crystal, case, functional, remark, result
Ca-doped wurtzite ZnO with Ca on 25% of cation sites, "biaxially strained (-3%) (0001) film, single Zn36Ca12O48 SQS, coherent polarization reversal through the layered hexagonal phase", r²SCAN+rVV10, not checked against measurements, "energy barrier to polarisation reversal, ΔE_b 276.2 meV per formula unit; E_reversed − E_initial (dopants fixed in place) 5.9 meV per formula unit; spontaneous polarisation along c, taken as half the switched charge 85.5 μC cm⁻²"
polar orthorhombic (Pca21) HfO2 with Ti on 12.5% of the cation sites, "(001) film with ε_xx = ε_yy = -2% in the film plane, one Hf28Ti4O64 SQS supercell, homogeneous reversal, former spacer layers carrying the polarization afterwards and former polar layers acting as spacers", HSE06 on r²SCAN+rVV10 geometries, not checked against measurements, "energy barrier to polarisation reversal, ΔE_b 83.3 meV per formula unit"
"wz-GaN:Sr,Hf with 8.33% Sr and 8.33% Hf as percentages of all cation sites", "cell relaxed to zero stress, single Ga40Sr4Hf4N48 SQS, lowest-energy polarization inversion path found with no imposed uniformity, 48 f.u.", r²SCAN+rVV10, not checked against measurements, "energy barrier to polarisation reversal, ΔE_b 87.9 meV per formula unit"
"wz-AlN:Mg,Zr with 8.33% Mg and 8.33% Zr as percentages of all cation sites", "film orientation (0001), +3% biaxial strain, single quasi-random Al40Mg4Zr4N48 supercell, lowest unconstrained path located for switching 48 formula units", r²SCAN+rVV10, not checked against measurements, "energy barrier to polarisation reversal, ΔE_b 63.8 meV per formula unit"
polar orthorhombic (Pca21) Hf0.75Zr0.25O2 with Ti on 6.25% of the cation sites, "stress-free, one quasi-random Hf23Zr7Ti2O64 cell, uniform polarization reversal with oxygen crossing the cation planes, through Pbcm", HSE06 on r²SCAN+rVV10 geometries, not checked against measurements, "energy barrier to polarisation reversal, ΔE_b 173.8 meV per formula unit"
polar orthorhombic (Pca21) ZrO2 with Sn on 6.25% of the cation sites, "biaxially strained (-2%) (111) film, single Zr30Sn2O64 SQS, coherent polarization reversal through the tetragonal structure", LDA, not checked against measurements, "energy barrier to polarisation reversal, ΔE_b 33.1 meV per formula unit; E_reversed − E_initial (dopants fixed in place) -2.9 meV per formula unit; spontaneous polarisation along c, taken as half the switched charge 59.2 μC cm⁻²"
polar o-HfO2 co-doped on the cation sublattice with Mg (6.25%) and Ta (12.5%), "no applied stress, one quasirandom Hf26Ta4Mg2O64 supercell, single-domain homogeneous reversal by way of the T phase (P4_2/nmc)", r²SCAN+rVV10, not checked against measurements; the tetragonal structure is distorted, "energy barrier to polarisation reversal, ΔE_b 72.1 meV per formula unit; E_reversed − E_initial (dopants fixed in place) -7.8 meV per formula unit; spontaneous polarisation along c, taken as half the switched charge 52.8 μC cm⁻²"
polar orthorhombic (Pca21) ZrO2 with Ce on 6.25% of the cation sites, "(001) film at +2% biaxial strain, one quasi-random Zr30Ce2O64 cell, lowest unconstrained path found for polarization reversal in 32 formula units", r²SCAN+rVV10, not checked against measurements; the path passes a structure below both polar states, "energy barrier to polarisation reversal, ΔE_b 16.4 meV per formula unit"
Cd-doped wurtzite ZnO with Cd on 25% of cation sites, "biaxially strained (-1%) (0001) film, single Zn36Cd12O48 SQS, coherent polarization reversal through the layered hexagonal phase", HSE06 on r²SCAN+rVV10 geometries, not checked against measurements, "energy barrier to polarisation reversal, ΔE_b 346.2 meV per formula unit"
"wz-AlN:Zn,Si with 16.7% Zn and 16.7% Si as percentages of all cation sites", "film orientation (0001), 0% biaxial strain, single quasi-random Al32Zn8Si8N48 supercell, lowest unconstrained path located for switching 48 formula units", PBEsol, not checked against measurements, "energy barrier to polarisation reversal, ΔE_b 90.6 meV per formula unit"
polar orthorhombic (Pca21) HfO2 with In on 6.25% of the cation sites and compensating vacancies on 1.56% of the O sites, "film orientation (111), -2% biaxial strain, single quasi-random Hf30In2O63 supercell, lowest unconstrained path located for switching 32 formula units", HSE06 on r²SCAN+rVV10 geometries, not checked against measurements, "energy barrier to polarisation reversal, ΔE_b 23.5 meV per formula unit"
"wz-AlN:Mg,Zr with 16.7% Mg and 16.7% Zr as percentages of all cation sites", "biaxially strained (-3%) (0001) film, single Al32Mg8Zr8N48 SQS, coherent polarization reversal through the layered hexagonal phase", r²SCAN+rVV10, not checked against measurements, "energy barrier to polarisation reversal, ΔE_b 476.4 meV per formula unit; E_reversed − E_initial (dopants fixed in place) -5.2 meV per formula unit; spontaneous polarisation along c, taken as half the switched charge 132.7 μC cm⁻²"